Simulation summary

WC-type MoN(11-20) [P-6m2, no. 187], 8.5 Å film / SevenNet-l3i5 (machine-learned potential) / γ_surf 1.63 J m⁻²
rhombohedral Ni1 Pd1(11-20) [R-3m, no. 166], 6.6 Å film / LDA / γ_surf 2.51 J m⁻²